Formula; Case; Functional; E_vac − E_VBM [eV]
TiSn4S5Se5; neutral Se-site vacancy (site 1 of 5) in a sheet, 30-atom supercell; HISS; 6.19